[transition-state theory on HSE06-D3(BJ)//r2SCAN+rVV10] hydroxylated m-ZrO2(-111) with 4.5 × 10¹⁴ bridging OH/cm², reaction O-H* + HfI4 → O-HfI3* + HI, at a gas pressure of 10 Pa, in a 1.33 nm² simulation cell (remark: r2SCAN+rVV10 missed its lab check on sticking probabilities; a lower path may exist; includes a rearrangement of the surface; other bonds change too): Arrhenius activation energy Ea with the adsorbed state as initial state, T = 250 °C = 1.27 eV, log10 of the rate constant from the adsorbed state in s⁻¹ at 250 °C = 0.9
[transition-state theory on rev-vdW-DF2//r2SCAN+rVV10] amorphous Ta2O5 surface bearing 4.7 OH groups per nm², reaction O-H* + Ru(tmm)(CO)3 → O-Ru(CO)3(tmm·H)* (Ru(tmm)(CO)3 = tricarbonyl(trimethylenemethane)ruthenium) at a full inhibitor layer of butanethiol (bound by BuSH + OH* → C4H9S* + H2O; 3.1 per nm²), less one molecule per cell,, at a gas pressure of 10 Pa, in a 1.27 nm² simulation cell (remark: not checked against measurements; an unconfirmed saddle; one patch of a glass that a learned potential made; the slab has a lower form; with estimated vibrations): Arrhenius activation energy Ea with the adsorbed state as initial state, T = 250 °C = 0.87 eV, log10 of the rate constant from the adsorbed state in s⁻¹ at 250 °C = 4.0, log10(k_rev/s⁻¹) at 250 °C = 6.2, log10 of the forward rate per site in s⁻¹ at 250 °C, ignoring the reverse reaction = -1.8
[transition-state theory on ωB97M-V//r2SCAN+rVV10] a-Si3N4 with 4.3 NH2/nm² and 4.3 NH/nm², reaction NH2* + AcOH → OAc* + NH3 (AcOH = acetic acid), at a gas pressure of 10 Pa, in a 1.16 nm² simulation cell (remark: r2SCAN+rVV10 missed its lab check on sticking probabilities; an unconfirmed saddle; its edge-sharing tetrahedra may be unusually reactive; one patch of a glass that a learned potential made; the slab has a lower form; with estimated vibrations): Arrhenius activation energy Ea with the adsorbed state as initial state, T = 250 °C = 0.81 eV, log10 of the rate constant from the adsorbed state in s⁻¹ at 250 °C = 5.4, log10(k_rev/s⁻¹) at 250 °C = 3.5, log10 of the reactive sticking probability at 250 °C = -4.4
[transition-state theory on HSE06-D3(BJ)//r2SCAN+rVV10] amorphous SiO2 surface bearing 4.1 OH groups per nm², reaction O-H* + Ru(tmm)(CO)3 → O-Ru(CO)3(tmm·H)* (Ru(tmm)(CO)3 = tricarbonyl(trimethylenemethane)ruthenium) at a full inhibitor layer of 1,3-dimethylimidazol-2-ylidene (bound by IMe + H* → C5H9N2*; 0.7 per nm²), at a gas pressure of 10 Pa, in a 1.45 nm² simulation cell (remark: not checked against measurements; one patch of a glass that a learned potential made; the slab has a lower form; with estimated vibrations): Arrhenius activation energy Ea with the adsorbed state as initial state, T = 250 °C = 1.24 eV, log10 of the rate constant from the adsorbed state in s⁻¹ at 250 °C = 0.1, log10(k_rev/s⁻¹) at 250 °C = 3.2, log10 of the forward rate per site in s⁻¹ at 250 °C, ignoring the reverse reaction = -7.3
[transition-state theory on rev-vdW-DF2//r2SCAN+rVV10] clean (0001) facet of Co, reaction C6H17N2Si* + H2O → SiMe2(NMe2)2 + OH* at a full inhibitor layer of bis(dimethylamino)dimethylsilane (bound by SiMe2(NMe2)2 → SiC6H17N2* + ½ H2; 0.7 per nm²), at a gas pressure of 10 Pa, in a 1.47 nm² simulation cell (remark: r2SCAN+rVV10 missed its lab check on layers' densities and losses): Arrhenius activation energy Ea with the adsorbed state as initial state, T = 250 °C = 0.92 eV, log10 of the rate constant from the adsorbed state in s⁻¹ at 250 °C = 2.5, log10(k_rev/s⁻¹) at 250 °C = -0.5, kB T² d ln k_des/dT for the gaseous product at 250 °C = 1.03 eV, log10 of the rate coefficient for desorption of the gaseous product in s⁻¹ at 250 °C = 10.5, log10 of the reactive sticking probability at 250 °C = -9.7
[transition-state theory on rev-vdW-DF2//r2SCAN+rVV10] bare TiN(100), reaction [C2H5O]* + MoOCl4 → Cl* + [C2H5O]MoOCl3 at a full inhibitor layer of ethanol (bound by EtOH → C2H5O* + ½ H2; 6.7 per nm²), 1.78 nm² cell, gas at 10 Pa (remark: not checked against measurements; each molecule is taken to wait as the bound ion; from a constrained structure, not a true saddle; the adsorbed precursor is ionized, so this holds only at about one per cell; with estimated vibrations): Arrhenius activation energy Ea with the adsorbed state as initial state, T = 400 °C = 2.27 eV, log10 of the rate constant from the adsorbed state in s⁻¹ at 400 °C = -6.1
[transition-state theory on r2SCAN+rVV10] amorphous HfO2 surface bearing 6.7 OH groups per nm², reaction Ru(tmm)(CO)3 → Ru(tmm)(CO)2* + CO (Ru(tmm)(CO)3 = tricarbonyl(trimethylenemethane)ruthenium) at a full inhibitor layer of (dimethylamino)trimethylsilane (bound by SiMe3(NMe2) + H* → SiC3H9* + C2H7N; 2.5 per nm²), less one molecule per cell,, at a gas pressure of 10 Pa, in a 1.19 nm² simulation cell (remark: not checked against measurements; an unconfirmed saddle; one patch of a glass that a learned potential made; the top may be a constrained point on the way into the layer; with estimated vibrations): Arrhenius activation energy Ea with the adsorbed state as initial state, T = 250 °C = 1.84 eV, log10 of the first-order pre-exponential factor for reaction of the adsorbed species in s⁻¹ at 250 °C = 13.2, log10 of the rate constant from the adsorbed state in s⁻¹ at 250 °C = -4.5, log10(k_rev/s⁻¹) at 250 °C = 7.3, log10 of the reactive sticking probability at 250 °C = -15.7
[transition-state theory on optB88-vdW//r2SCAN+rVV10] native oxide of tungsten, modeled as amorphous WO3 with 4.1 OH per nm², reaction Ru(C6H6)(chd) → Ru(C6H6)* + chd (Ru(C6H6)(chd) = (benzene)(1,3-cyclohexadiene)ruthenium), at a gas pressure of 10 Pa, in a 1.46 nm² simulation cell (remark: r2SCAN+rVV10 missed its lab check on sticking probabilities; a lower path may exist; from a constrained structure, not a true saddle; its electronic state is in doubt; may be too low, as electrons probably enter the slab's coarsely sampled conduction band; one patch of a glass that a learned potential made; with estimated vibrations): Arrhenius activation energy Ea with the adsorbed state as initial state, T = 250 °C = 1.49 eV, log10 of the rate constant from the adsorbed state in s⁻¹ at 250 °C = -1.6, log10 of the reactive sticking probability at 250 °C = -9.9
[transition-state theory on ωB97M-V//r2SCAN+rVV10] hydroxylated (0001) surface of hexagonal La2O3 with 10.0 OH groups per nm², reaction HfCl4 → HfCl3* + Cl*, at a gas pressure of 10 Pa, in a 1.20 nm² simulation cell (remark: r2SCAN+rVV10 missed its lab check on sticking probabilities; includes a rearrangement of the surface; other bonds change too; the slab has a lower form; the surface has many forms, and lower ones may exist): Arrhenius activation energy Ea with the adsorbed state as initial state, T = 250 °C = 0.73 eV, log10 of the rate constant from the adsorbed state in s⁻¹ at 250 °C = 5.9, log10 of the forward rate per site in s⁻¹ at 250 °C, ignoring the reverse reaction = 4.1
[transition-state theory on rev-vdW-DF2//r2SCAN+rVV10] bare Cu(111), reaction Hf(NMe2)4 → C8H23HfN4* + H* (by C-H scission; Hf(NMe2)4 = tetrakis(dimethylamido)hafnium) at a full inhibitor layer of hexafluoroacetylacetone (enol) (bound by Hhfac → C5HO2F6* + ½ H2; 2.7 per nm²), 1.48 nm² cell, gas at 10 Pa (remark: not checked against measurements; the inhibitors move aside, over an unknown barrier; with estimated vibrations): Arrhenius activation energy Ea with the adsorbed state as initial state, T = 250 °C = 1.08 eV, log10 of the rate constant from the adsorbed state in s⁻¹ at 250 °C = -0.5, log10(k_rev/s⁻¹) at 250 °C = 7.7, log10 of the reactive sticking probability at 250 °C = -15.9
[transition-state theory on optB88-vdW//r2SCAN+rVV10] clean (0001) facet of Ru, reaction C6H6N* + NH3 → aniline + NH2* at a full inhibitor layer of aniline (bound by aniline → C6H6N* + ½ H2; 1.9 per nm²), at a gas pressure of 10 Pa, in a 1.57 nm² simulation cell (remark: r2SCAN+rVV10 missed its lab check on layers' densities and losses): Arrhenius activation energy Ea with the adsorbed state as initial state, T = 250 °C = 0.20 eV, log10 of the rate constant from the adsorbed state in s⁻¹ at 250 °C = 10.8, log10(k_rev/s⁻¹) at 250 °C = 12.9, kB T² d ln k_des/dT for the gaseous product at 250 °C = 2.19 eV, log10 of the rate coefficient for desorption of the gaseous product in s⁻¹ at 250 °C = -1.6, log10 of the reactive sticking probability at 250 °C = -13.7
[transition-state theory on rev-vdW-DF2//r2SCAN+rVV10] clean (001) surface of C54-TiSi2, reaction [C4H9S]* + MoCl5 → Cl* + [C4H9S]MoCl4 at a full inhibitor layer of butanethiol (bound by BuSH → C4H9S* + H*; 5.1 per nm²), at a gas pressure of 10 Pa, in a 1.57 nm² simulation cell (remark: not checked against measurements; each molecule is taken to wait as the bound ion; from a constrained structure, not a true saddle; other bonds change too; the adsorbed precursor is ionized, so this holds only at about one per cell; the slab has a lower form; with estimated vibrations): Arrhenius activation energy Ea with the adsorbed state as initial state, T = 400 °C = 1.61 eV, log10 of the rate constant from the adsorbed state in s⁻¹ at 400 °C = -1.3
[transition-state theory on rev-vdW-DF2//r2SCAN+rVV10] clean (110) facet of W, reaction pyrrole → C4H4N* + H* (by C-H scission), at a gas pressure of 10 Pa, in a 1.13 nm² simulation cell (remark: this method missed its lab check on sticking probabilities): Arrhenius activation energy Ea with the adsorbed state as initial state, T = 250 °C = 0.73 eV, log10 of the rate constant from the adsorbed state in s⁻¹ at 250 °C = 6.7, log10(k_rev/s⁻¹) at 250 °C = 2.9, log10 of the reactive sticking probability at 250 °C = 0.0
[transition-state theory on optB88-vdW//r2SCAN+rVV10] amorphous InGaZnO4 surface bearing 6.9 OH groups per nm², reaction [C4H9S]* + Ru(EtCp)2 → EtCp* + [C4H9S]Ru(EtCp) (Ru(EtCp)2 = bis(ethylcyclopentadienyl)ruthenium) at a full inhibitor layer of butanethiol (bound by BuSH + OH* → C4H9S* + H2O; 5.2 per nm²), at a gas pressure of 10 Pa, in a 1.16 nm² simulation cell (remark: not checked against measurements; from a constrained structure, not a true saddle; one patch of a glass that a learned potential made; the slab has a lower form; with estimated vibrations): Arrhenius activation energy Ea with the adsorbed state as initial state, T = 250 °C = 3.19 eV, log10 of the rate constant from the adsorbed state in s⁻¹ at 250 °C = -18.1, log10 of the reactive sticking probability at 250 °C = -28.0
[transition-state theory on HSE06-D3(BJ)//r2SCAN+rVV10] amorphous Al2O3 surface bearing 7.2 OH groups per nm², reaction O-H* + MoO2Cl2 → O-MoO2Cl* + HCl at a full inhibitor layer of butanoic acid (bound by nPrCOOH + OH* → C4H7O2* + H2O; 4.5 per nm²), at a gas pressure of 10 Pa, in a 1.11 nm² simulation cell (remark: not checked against measurements; from a constrained structure, not a true saddle; one patch of a glass that a learned potential made; the constraint may raise the top; the slab has a lower form; the true top may be higher; with estimated vibrations): Arrhenius activation energy Ea with the adsorbed state as initial state, T = 400 °C = 2.41 eV, log10 of the rate constant from the adsorbed state in s⁻¹ at 400 °C = -5.7, log10 of the reactive sticking probability at 400 °C = -19.2
[transition-state theory on rev-vdW-DF2//r2SCAN+rVV10] wurtzite CoO(0001) with 5.7 bridging OH per nm² (a model of cobalt's native oxide), reaction Ru(dmbd)(CO)3 → Ru(dmbd)(CO)2* + CO (Ru(dmbd)(CO)3 = tricarbonyl(2,3-dimethylbutadiene)ruthenium), 1.40 nm² cell, gas at 10 Pa (remark: this method missed its lab check on sticking probabilities; a lower path may exist; this method nearly closes the oxide's gap): Arrhenius activation energy Ea with the adsorbed state as initial state, T = 250 °C = 1.02 eV, log10 of the rate constant from the adsorbed state in s⁻¹ at 250 °C = 2.0, log10(k_rev/s⁻¹) at 250 °C = 5.1, log10 of the reactive sticking probability at 250 °C = -12.0
[transition-state theory on HSE06-D3(BJ)//r2SCAN+rVV10] Cu2O(100) with 5.6 bridging OH per nm² (a model of copper's native oxide), reaction O-H* + TiCl4 → O-TiCl3* + HCl, 1.43 nm² cell, gas at 10 Pa (remark: r2SCAN+rVV10 missed its lab check on sticking probabilities; includes a rearrangement of the surface; with estimated vibrations): Arrhenius activation energy Ea with the adsorbed state as initial state, T = 250 °C = 0.45 eV, log10 of the rate constant from the adsorbed state in s⁻¹ at 250 °C = 8.0
[transition-state theory on HSE06-D3(BJ)//r2SCAN+rVV10] amorphous TiO2 surface bearing 4.1 OH groups per nm², reaction O-H* + Hf(NMe2)4 → O-Hf(NMe2)3* + HNMe2 (Hf(NMe2)4 = tetrakis(dimethylamido)hafnium) at a full inhibitor layer of pyridine (bound by pyridine + H* → C5H6N*; 1.4 per nm²), less one molecule per cell,, at a gas pressure of 10 Pa, in a 1.46 nm² simulation cell (remark: not checked against measurements; from a constrained structure, not a true saddle; one patch of a glass that a learned potential made; with estimated vibrations): Arrhenius activation energy Ea with the adsorbed state as initial state, T = 250 °C = 0.12 eV, log10 of the rate constant from the adsorbed state in s⁻¹ at 250 °C = 11.9, log10(k_rev/s⁻¹) at 250 °C = 2.6, log10 of the reactive sticking probability at 250 °C = 0.0
[transition-state theory on optB88-vdW//r2SCAN+rVV10] clean (110) facet of Mo, reaction GaMe3 → GaMe2* + Me* (GaMe3 = trimethylgallium) at a full inhibitor layer of butanethiol (bound by BuSH → C4H9S* + ½ H2; 5.9 per nm²), less one molecule per cell,, at a gas pressure of 10 Pa, in a 1.54 nm² simulation cell (remark: not checked against measurements; from a constrained structure, not a true saddle; the top may be a constrained point on the way into the layer; with estimated vibrations): Arrhenius activation energy Ea with the adsorbed state as initial state, T = 250 °C = 0.80 eV, log10 of the rate constant from the adsorbed state in s⁻¹ at 250 °C = 4.3, log10(k_rev/s⁻¹) at 250 °C = 4.4, log10 of the forward rate per site in s⁻¹ at 250 °C, ignoring the reverse reaction = -3.2